DFT results

Pa2VS6 in P2_1/c
functional: r2SCAN+rVV10
largest atomic magnetic moment: 1.86 μ_B
μ0M: 0.19 T
energy change from FM to the most stable non-FM ordering: 8 meV per magnetic atom

MnSi2 in P4/mmm
functional: OFR2
largest atomic magnetic moment: 0.64 μ_B
μ0M: 0.00 T
absolute value of the spin polarization at EF: 0.00 %
energy change from FM to the most stable non-FM ordering: -12 meV per magnetic atom

Ac2RuO6 in P2_1/c
functional: r²SCAN
remark: the magnetic order is undecided
largest atomic magnetic moment: 1.02 μ_B
μ0M: 0.17 T
energy change from FM to the most stable non-FM ordering: 2 meV per magnetic atom

PrMg2Ni9 in R-3m
functional: r²SCAN
remark: 4f moments left out
largest atomic magnetic moment: 0.45 μ_B
μ0M: 0.24 T
absolute value of the spin polarization at EF: 51 %
energy change from FM to the most stable non-FM ordering: 13 meV per magnetic atom

Lu6ZnIn5O18 in Cm
functional: r2SCANh
remark: the magnetic order is undecided
largest atomic magnetic moment: 0.24 μ_B
μ0M: 0.03 T

Mn2Ni in I4/mmm
functional: r²SCAN
largest atomic magnetic moment: 3.73 μ_B
μ0M: 0.00 T
absolute value of the spin polarization at EF: 0.00 %
energy change from FM to the most stable non-FM ordering: -137 meV per magnetic atom

Sc6As2S in P-62m
functional: r2SCAN+rVV10
remark: the magnetic order is undecided
largest atomic magnetic moment: 0.15 μ_B
μ0M: 0.10 T
absolute value of the spin polarization at EF: 38 %
energy change from FM to the most stable non-FM ordering: 0.0 meV per magnetic atom

MnFe4Ga in P3m1
functional: r²SCAN
largest atomic magnetic moment: 2.65 μ_B
μ0M: 2.00 T
absolute value of the spin polarization at EF: 6 %
energy change from FM to the most stable non-FM ordering: 40 meV per magnetic atom

Ca5V3O12 in Pnma
functional: r2SCAN+U
remark: the magnetic order is undecided
largest atomic magnetic moment: 0.38 μ_B
μ0M: 0.04 T
absolute value of the spin polarization at EF: 100 %
energy change from FM to the most stable non-FM ordering: 0.0 meV per magnetic atom

Mn6Co5Ge in P3m1
functional: r²SCAN
largest atomic magnetic moment: 3.31 μ_B
μ0M: 1.55 T
absolute value of the spin polarization at EF: 85 %
energy change from FM to the most stable non-FM ordering: -109 meV per magnetic atom

AuRu11O48 in P1
functional: r2SCAN+rVV10
remark: the magnetic order is undecided
largest atomic magnetic moment: 1.06 μ_B
μ0M: 0.07 T
energy change from FM to the most stable non-FM ordering: 0.0 meV per magnetic atom

Ni7Pt4 in P-1
functional: r²SCAN
largest atomic magnetic moment: 0.95 μ_B
μ0M: 0.60 T
absolute value of the spin polarization at EF: 64 %
energy change from FM to the most stable non-FM ordering: 144 meV per magnetic atom